Q: What does r²SCAN give for the (100) surface of Ca2PdGa7 (P-4m2)?
A: The surface energy is 0.92 J/m².

Task: estimate the r2SCAN+rVV10 result for cesium trifluoromethanolate(10-1) (P2_1/c).
Answer: surface energy 0.20 J/m²

Task: estimate the r²SCAN result for calcium tantalum aluminum silicate(21-31) (P321).
Answer: surface energy 1.40 J/m²

Q: What does r²SCAN give for HoPdZn(11-21) (P-62m)?
A: The surface energy is 1.20 J/m².

Task: estimate the r2SCAN+rVV10 result for CsTeSe3(10-1) (P2_1/c).
Answer: surface energy 0.31 J/m²

Task: estimate the r²SCAN result for the (101) surface of scheelite-type KTcO4 (I41/a).
Answer: surface energy 0.22 J/m²

Q: What does r²SCAN give for TaCoB2(112) (Pnma) (spin polarization neglected)?
A: The surface energy is 3.21 J/m².

Q: What does r²SCAN give for Hf3GeO8(112) (I-42m)?
A: The surface energy is 1.52 J/m².

Task: estimate the PBEsol result for Co3InSn2(20-21) (P6/mmm).
Answer: surface energy 1.47 J/m²

Task: estimate the r²SCAN result for magnesium orthogermanate(10-11) (P-3m1).
Answer: surface energy 1.42 J/m²

Task: estimate the r²SCAN result for LiMg3Hg(001) (Cmcm).
Answer: surface energy 0.77 J/m²

Q: What does r²SCAN give for the (110) surface of B2 ScCd (Pm-3m)?
A: The surface energy is 1.25 J/m².

Task: estimate the r²SCAN result for the (0001) surface of Sc3Al (P63/mmc).
Answer: surface energy 1.33 J/m²

Task: estimate the r²SCAN result for a (10-12) slab of pabstite (BaSnSi3O9) (remark: may be polar).
Answer: surface energy 1.40 J/m²

Task: estimate the r²SCAN result for FeSi3(10-1) (P2_1/m) (spin polarization neglected).
Answer: surface energy 1.59 J/m²

Task: estimate the r²SCAN result for chalcopyrite zinc germanium diphosphide(001).
Answer: surface energy 1.00 J/m²

Task: estimate the r²SCAN result for Nb2VCo3(10-11) (P6_3/mmc).
Answer: surface energy 2.85 J/m²

Task: estimate the r2SCAN+D4 result for As2OS2(10-1) (P-1).
Answer: surface energy 0.16 J/m²

Q: What does r²SCAN give for Fe2Zn(01-11) (P-3m1)?
A: The surface energy is 1.86 J/m².

Task: estimate the r²SCAN result for BaNbS3(110) (Pm-3m).
Answer: surface energy 0.65 J/m²

Task: estimate the r²SCAN result for NdCu4Ag(100) (F-43m).
Answer: surface energy 1.40 J/m²

Task: estimate the r²SCAN result for NaAlTi3O8(010) (Cm).
Answer: surface energy 0.95 J/m²

Task: estimate the r²SCAN result for GdMoO5(010) (P2_1/c).
Answer: surface energy 0.42 J/m²

Q: What does r²SCAN give for ZrAuIn(111) (F-43m) (remark: may be polar)?
A: The surface energy is 1.46 J/m².

Task: estimate the r²SCAN result for ThMnCo4(221) (Cmmm).
Answer: surface energy 1.96 J/m²

Task: estimate the r2SCAN+rVV10 result for the (201) surface of Ca4CoNi2C5 (C2/m).
Answer: surface energy 1.23 J/m²

Task: estimate the r²SCAN result for Ti6ON2(210) (P4_2/mnm).
Answer: surface energy 2.25 J/m²

Task: estimate the r²SCAN result for the (132) surface of Al5As3Se3 (Pmm2).
Answer: surface energy 0.73 J/m²

Task: estimate the r²SCAN result for the (001) surface of SrAl2S4 (Fddd).
Answer: surface energy 0.52 J/m²

Task: estimate the r²SCAN result for the (10-11) surface of AlB2-type HfB2 (P6/mmm).
Answer: surface energy 3.05 J/m²

Task: estimate the r2SCAN+rVV10 result for La2Pd2O7(111) (Fd-3m) (remark: may be polar).
Answer: surface energy 1.38 J/m²

Task: estimate the r²SCAN result for Sc4O4SeS2(120) (Pc) (remark: perhaps lowered by a distortion).
Answer: surface energy 0.70 J/m²